Computed values

crystal  system  functional  height of Ag above the clean surface's top atoms [Å]  displacement of Ag from the lattice site [Å]  distance from Ag to the nearest Si [Å]  distance from Ag to the nearest Ir [Å]  Bader charge of Ag [e]  largest displacement of a host atom [Å]
IrSi(011) slab with one Ag atom substituted at the Ir site 0.6 Å below its Si-terminated surface  cell edges b₀ < a₀ < c₀  rev-vdW-DF2  -0.05  0.55  2.51  2.81  -0.08  0.27